Simulation summary

[r2SCAN meta-GGA] V_O near the orthorhombic HfO2(100)/amorphous SiO2 interface, 1.9 Å into the amorphous SiO2 from interface 1, total charge 0, reaction: Si-Si + H2 → Si-H + H-Si (remark: one path at one site in one model; may include a change elsewhere in the stack; not checked against measurements): energy of the reaction-path starting point relative to the neutral site and H2 at infinite separation = 0.14 eV, TS energy referenced to the separated reactants, neutral site and gas-phase H2 = 2.53 eV